First-principles data

[DFT-PBEsol] plumbous fluoride (PbF2) (P2_12_12_1): a-axis lattice constant = 5.115 Å, b = 5.171 Å, length of lattice vector c = 8.036 Å, D_calc = 7.663 g cm⁻³, avg. NN distance rNN = 2.311 Å, minimum interatomic distance = 2.310 Å [measured: PbF2 (phase not stated): density = 8.44 g/cm³ (298 K)]
[DFT-PBE] Al4Ga2Te3Se3, nanosheet (remark: doubtful: the cell and its end members may not have kept one structure): mixing enthalpy ΔH_mix with respect to Al2TeSe and Ga2TeSe in the same 2D structure = -10.54 meV/atom
[DFT-PBEsol] Cs5Sr2Sb3 (I4/mmm): C13 = 9.39 GPa, C33 = 24.61 GPa, C44 = 8.12 GPa, νH = 0.262, longitudinal acoustic velocity (polycrystalline average) = 2.523 km/s, isotropic aggregate VS = 1.433 km/s
[SCAN] copper aluminium ditelluride (CuAlTe2) (R-3m), Pb_Cu, 1/7 substitution (remark: doubtful): electronic density of states near the Fermi level (within about 0.4 eV) = 0.288 states/eV per atom
[PBE+D3(BJ)] Li5Al4 (P-3m1): calculated bandgap = 0.00 eV
[DFT-PBE] In2GaAl2As5(11-20) surface (R3m), 6.3 Å thin film: ionization potential (IP) = 5.13 eV
[DFT-PBE] Ga2CO (R3m): electronic density of states near the Fermi level (within about 0.2 eV) = 0.126 states/eV per atom
[DFT-PBE] Heusler ScCu2In (Fm-3m), (110) surface, 8.9 Å film (remark: doubtful: it includes the strain energy of another functional's geometry): γ_surf = 1.27 J m⁻²
[r2SCAN+rVV10] Co2NiSi6(11-20) surface (P-3m1), 5.6 Å thin film: work function = 4.97 eV
[DFT-PBEsol] ordered Sn0.125Ge0.125Si0.75 (Cm): bulk modulus B0 = 82 GPa
[DFT (LDA)] diantimony trisulfide (Sb2S3) (Pnma), nanosheet, 2 monolayers: ionization potential (IP) = 5.56 eV
[DFT-HSE06] titanium orthosilicate (TiSiO4) (Cmmm), (100) slab, 12.5 Å thin film: ionization potential (IP) = 8.71 eV
[r2SCAN+D3(BJ)] LiOH (P4/nmm), sheet, 2 layers (remark: doubtful): thickness t measured between outermost atomic centres = 7.762 Å, average spacing between adjacent layers = 4.157 Å
[DFT-PBE] Ba3ZrSnO7 (I4mm): a-axis lattice constant = 4.225 Å, length of lattice vector c = 21.80 Å
[DFT-PBEsol] SiGe2N4 (I-42d): D_calc = 5.080 g cm⁻³, avg. NN distance rNN = 1.773 Å, a-axis lattice constant = 6.735 Å, length of lattice vector c = 6.611 Å, average bond length from Ge to its 4 closest atoms = 1.850 Å, average bond length from Si to its 4 closest atoms = 1.743 Å
[PBE+D3] CuSnO2 (P4mm), nanosheet, 4 monolayers (remark: doubtful): work function = 4.99 eV
[DFT-PBE] VW2N3 (P-6m2): electronic density of states near the Fermi level (within about 0.4 eV) = 0.475 states/eV per atom
[DFT-PBE] ordered Hf0.75Ti0.25O2 (Fmm2), La_Hf (8-fold site), 1/6 substitution: largest on-site spin moment = 0.196 μ_B
[MACE-MPA-0 (machine-learned potential)] MgZn2O3(11-20) surface (P3m1), 8.2 Å thin film: γ_surf = 1.08 J m⁻²
[PBEsol+U] Li4Nb3Mn3Te2O16 (Cm), Mn_Li^{0} (site 4 of 4), supercell of 28 atoms (remark: not the ground state): net magnetic moment of the simulation cell (spin only) = 20 μ_B, largest on-site spin moment = 4.603 μ_B
[PET-OMat-S+D3(BJ) (machine-learned potential)] ordered In0.5Ga0.5Se (P-3m1) (remark: without LO-TO splitting): highest phonon wavenumber at q = 0 (without LO–TO splitting) = 260 cm⁻¹
[DFT-PBE] FeCo2Ni (Cmmm), Al_Ni, 12.5% Al doping: a-axis lattice constant = 5.026 Å, b = 7.102 Å, length of lattice vector c = 2.500 Å, doped-site bond distance d_avg, averaged over the 12 nearest neighbours = 2.543 Å, ΔV/V (per-atom volumes) = 0.628 %
[DFT-PBEsol] Sc2AlGaSiO8 (Cm): D_calc = 4.216 g cm⁻³, avg. NN distance rNN = 1.865 Å, a-axis lattice constant = 11.48 Å, b = 2.922 Å, length of lattice vector c = 9.663 Å, conventional unit-cell parameter β = 123.6 deg
[LAK] ordered Hf0.5Ti0.5O2(100) surface (P-42_1m), 9.5 Å thin film: E_vac − E_CBM = 4.59 eV
[DFT (LDA)] palladium (Pd) (remark: doubtful): electronic density of states near the Fermi level (within about 0.4 eV) = 1.650 states/eV per atom
[HSE06@PBE] Mg2Cd2Se3Te (Pmm2): calculated maximum bandgap in the neighbourhood of the Fermi energy = 1.837 eV, calculated highest occupied to lowest unoccupied eigenvalue gap = 1.837 eV
[DFT-PBEsol] WPt3(100) surface (I4/mmm), 9.8 Å thin film: work function = 5.48 eV
[DFT-PBEsol] Li3CaMnN3 (R-3): largest on-site spin moment = 1.499 μ_B
[DFT-PBE] rock salt lead monosulfide(001) surface, 8.8 Å thin film: ionization potential (IP) = 4.49 eV [measured: PbS (Fm-3m): ionisation energy = 5 eV (photoemission threshold)]
[MACE-MPA-0 (machine-learned potential)] Na2HCl (C2/m), S_Cl, +0.5% biaxial strain in the (10-10) plane (cubic {211}), 1 in 9 substituted: ΔE_sub = 1.41 eV
[revPBE] nickel monoaluminide (NiAl), (110) thin film, approximately 8 Å thick, with Ga on the outermost Al sites: work function = 4.62 eV
[DFT-PBEsol] hafnium(IV) oxide (HfO2), (100) thin film, approximately 8 Å thick, with Se on the outermost O sites: E_vac − E_CBM = 4.89 eV